First-principles data

With HSE06+D3, we obtain for Al2 Ge1 Se2 (P-3m1, No. 164) a theoretical Eg of 0.83 eV.

With DD-r2SCANH with spin-orbit coupling, we obtain for Al1 O8 Rb1 W2 (P-3m1, No. 164) a theoretical Eg of 8.38 eV.

With r2SCAN+U, we obtain for Al3 O6 V1 (Pc, No. 7) a theoretical Eg of 1.76 eV.

Calculations on La15 Ni9 O32 (P1, No. 1) with r2SCAN+U yield a theoretical Eg of 0.69 eV.

With r²SCAN, we obtain for As1 Br1 La4 Sc4 Se10 (P1, No. 1) a theoretical Eg of 1.57 eV.

Calculations on O32 Ti13 Zn6 (P2/m, No. 10) with HSE yield a theoretical Eg of 3.37 eV.

With B3LYP, we obtain for As1 B16 O48 Rh15 (R-3, No. 148) a theoretical Eg of 3.05 eV.

With HSE, we obtain for Ga1 O4 Sb1 (Pnc2, No. 30) a theoretical Eg of 3.30 eV.

When S3 Y2 (monoclinic, P21/m) is measured, the band gap is 2.58 eV. Calculations on S3 Y2 (R-3c, No. 167) with HSE yield a theoretical Eg of 3.44 eV.

Calculations on Al1 O4 Ta1 (P2/c, No. 13) with HSE yield a theoretical Eg of 5.31 eV.

Calculations on Cs4NiPtAs4 (Amm2) with HSE yield a theoretical Eg of 1.47 eV.

Calculations on Ga1 Mg2 Na1 Te4 (I-4, No. 82) with HSE yield a theoretical Eg of 2.24 eV.

With r2SCAN+rVV10, we obtain for Au1 S2 Y1 (R-3m, No. 166) a theoretical Eg of 2.08 eV.

Calculations on HoSnGe (Cmcm) with r²SCAN (remark: 4f levels left out) yield a theoretical Eg of 0.00 eV.

With HSE, we obtain for Ag1 Na3 S6 Sn2 (C2/m, No. 12) a theoretical Eg of 1.82 eV.

With HSE, we obtain for Bi1 In1 La1 N1 (P6_3mc, No. 186) a theoretical Eg of 0.76 eV.

Calculations on Co1 K1 Ni2 O4 (Cmmm, No. 65) with r2SCAN+U+rVV10 yield a theoretical Eg of 2.77 eV.

Calculations on zircon ThGeO4 with HSE yield a theoretical Eg of 5.82 eV.

With r²SCAN, we obtain for F4 Ge1 (Cmce, No. 64) a theoretical Eg of 5.53 eV.

Calculations on Ca2 O8 Pd3 (C2/m, No. 12) with r²SCAN yield a theoretical Eg of 1.42 eV.

Calculations on F1 Gd1 O47 Sn23 (Amm2, No. 38) with HSE yield a theoretical Eg of 2.81 eV.

With r2SCAN+rVV10, we obtain for ordered Cd1.5Zn3.5Cl8 (Pm, No. 6) a theoretical Eg of 2.70 eV.

With HSE06 with spin-orbit coupling, we obtain for Bi2 O1 Sr4 (P2_1/c, No. 14) a theoretical Eg of 0.58 eV.

Calculations on N1 O5 Si1 Tm2 Y1 (Cmc2_1, No. 36) with HSE (remark: 4f levels left out) yield a theoretical Eg of 5.08 eV.